Simulation summary

Sr2Cd2SiGe (No. 99)
functional: DFT (PBEsol)
remark: doubtful
direction-averaged ω_p: 2.120 eV
unscreened plasma energy in the basal plane: 2.507 eV
direction-averaged ρλ: 55.53 10⁻¹⁶ Ω m²
ρλ perpendicular to the c-axis: 42.56 10⁻¹⁶ Ω m²
bulk resistivity × MFP, c direction: 142.3 10⁻¹⁶ Ω m²

AgCu8 (I4/mmm)
functional: MACE-MPA-0 (machine-learned potential)
stiffness matrix element C44: 71.49 GPa
Hill-averaged Poisson ratio: 0.341
longitudinal sound speed in the polycrystalline material: 4.541 km s⁻¹
v_t (polycrystal): 2.232 km s⁻¹
elastic-constant Debye temperature T_D: 319.5 K

NbRhIr2 (No. 123)
functional: DFT-LDA
elastic-constant Debye temperature T_D: 479.4 K

Li2SiSe3 (No. 44)
functional: hybrid DFT (HSE06)
average volume per atom: 22.7 A^3/atom

CdZnSSe (No. 160)
functional: Stillinger-Weber (force field)
lowest zone-center optical phonon frequency (negative if imaginary): 58.16 1/cm

La3SnN (No. 44)
functional: DFT-LDA
D(E) averaged from about 0.2 eV below to about 0.2 eV above E_F: 0.678 states/eV per atom

WMoIrAl (No. 47)
functional: PET-OMat-S (machine-learned potential)
average volume per atom: 15.1 A^3/atom

NaTlCdS2 (C2/m)
functional: PET-OMAD-S (machine-learned potential)
remark: without LO-TO splitting
maximum zone-center phonon frequency (no LO-TO splitting): 248 1/cm

Ga2ScAsS3 (No. 8)
functional: DFT (PBEsol)
ΔH_f: -0.82 eV per atom

TiGe2 (titanium digermanide) (No. 180)
functional: DFT (PBEsol)
remark: without LO-TO splitting
maximum zone-center phonon frequency (no LO-TO splitting): 280 1/cm

MgLaNO (No. 123)
functional: r2SCANh
calculated smallest valence-to-conduction band gap at the same k-point: 1.732 eV

NbAu5 (No. 65)
functional: TM
average volume per atom: 17.2 A^3/atom